Task: estimate the HSE06 with spin-orbit coupling result for hexagonal Be12GeSi8B3C9N3 [P6_3cm].
Answer: calculated bandgap energy 2.14 eV

Q: What does r2SCANh give for rhombohedral Mg24PN15 [R-3]?
A: The calculated smallest valence-to-conduction band separation at the same k-point is 2.51 eV, the mass density is 2.71 g/cm^3 and the energy above the lowest-energy combination of other phases is 40 meV/atom.

Q: What does r2SCAN give for AcCoSi [P213]?
A: The formation energy is -0.51 eV per atom.

Task: estimate the r2SCAN result for hexagonal MgMnW3N5 [P6_3mc].
Answer: mass density 11.67 g/cm^3, energy above the lowest-energy combination of other phases 72 meV/atom, cohesive energy (E_coh) 5.98 eV per atom and electronic density of states at the Fermi level N(E_F) 0.14 per eV per atom

Q: What does r2SCAN+U give for the rhombohedral BaNi2V2O8 (01-12) surface [R-3]?
A: The specific surface energy is 0.73 J m⁻².

Q: What does r2SCAN+rVV10 give for the orthorhombic MgZnSe2 (120) surface [Pna2_1]?
A: The specific surface energy is 0.54 J m⁻².

Task: estimate the r2SCAN result for the rhombohedral Ru8Al3Ge4Si3 (0001) surface [R-3m].
Answer: energy of adsorption of CO (r²SCAN meta-GGA) -1.75 eV

Q: What does PBEsol give for cubic LaBi3O6 [Ia-3]?
A: The B_0 is 120 GPa.